{"formula": "I4mm Pb2ZrTiO6(110) [perovskite (100)] on P213 ZrOS(100)", "xc": "r2SCAN+rVV10 with HSE06 band edges", "valence offset (film less substrate) [eV]": -0.965}
{"formula": "Mg/AlAs(110)", "xc": "r2SCAN with HSE06 band edges", "remark": "this method failed a lab check: a barrier's change between two contacts on one III–V crystal; this method failed a lab check: a barrier's change between two nitrides or other such compounds on Si or Ge", "electron barrier [eV]": 0.822, "hole barrier [eV]": 1.17}